Simulation summary

[PBEsol on HSE06 bands+SOC] AlBN2 (R3m, rhombohedral): in-plane (ab) hole mobility at 300 K = 52.08 cm2/V·s, hole mobility μh along [001] at 300 K = 11.19 cm2/V·s, average hole mobility in the strained plane at 300 K = 52.08 cm2/V·s, hole mobility μh normal to the plane of strain at 300 K = 11.19 cm2/V·s
[PBEsol on HSE06 bands+SOC] Al2GaBN4 (I-42m, tetragonal): in-plane (ab) hole mobility at 300 K = 52.19 cm2/V·s, hole mobility μh along [001] at 300 K = 51.19 cm2/V·s, average hole mobility in the strained plane at 300 K = 51.69 cm2/V·s, hole mobility μh normal to the plane of strain at 300 K = 52.19 cm2/V·s
[PBEsol on HSE06 bands+SOC] ordered In0.5Al0.5P (P-4m2, tetragonal): in-plane (ab) hole mobility at 300 K = 185.4 cm2/V·s, hole mobility μh along [001] at 300 K = 178.8 cm2/V·s, μp (∥ stress, 300 K) = 185.4 cm2/V·s, μp (⊥ stress, avg., 300 K) = 182.1 cm2/V·s
[PBEsol on HSE06 bands+SOC] InGaN2 (R3m): in-plane (ab) hole mobility at 300 K = 111.2 cm2/V·s, hole mobility μh along [001] at 300 K = 34.17 cm2/V·s, μp (∥ stress, 300 K) = 34.17 cm2/V·s, μp (⊥ stress, avg., 300 K) = 111.2 cm2/V·s
[PBEsol on HSE06 bands+SOC] GaB2N2P (I-4m2, tetragonal): in-plane (ab) hole mobility at 300 K = 264.8 cm2/V·s, hole mobility μh along [001] at 300 K = 141.0 cm2/V·s, average hole mobility in the strained plane at 300 K = 264.8 cm2/V·s, hole mobility μh normal to the plane of strain at 300 K = 141.0 cm2/V·s
[PBEsol on HSE06 bands+SOC] AlBaGeH (P3m1, trigonal): in-plane (ab) hole mobility at 300 K = 204.3 cm2/V·s, hole mobility μh along [001] at 300 K = 83.47 cm2/V·s, average hole mobility in the strained plane at 300 K = 204.3 cm2/V·s, hole mobility μh normal to the plane of strain at 300 K = 83.47 cm2/V·s
[PBEsol on HSE06 bands+SOC] ordered Ga0.5Al0.5N (R-3m, rhombohedral): in-plane (ab) hole mobility at 300 K = 40.35 cm2/V·s, hole mobility μh along [001] at 300 K = 46.74 cm2/V·s, μp (∥ stress, 300 K) = 46.74 cm2/V·s, μp (⊥ stress, avg., 300 K) = 40.35 cm2/V·s [experimental value: Ga0.5Al0.5N (alloy, wurtzite, P63mc): hole mobility = 2.7 cm²/(V s) (film, 2.2e+17 carriers per cm³, p-type, Mg-doped, on AlN/sapphire template)]
[PBEsol on HSE06 bands+SOC] α-GaN: in-plane (ab) hole mobility at 300 K = 64.87 cm2/V·s, hole mobility μh along [001] at 300 K = 49.56 cm2/V·s, μp (∥ stress, 300 K) = 49.56 cm2/V·s, μp (⊥ stress, avg., 300 K) = 64.87 cm2/V·s [experimental value: hole mobility = 30 cm²/(V s) (wurtzite, highest value), hole mobility = 30 cm²/(V s) (wurtzite), hole mobility = 10 cm²/(V s)]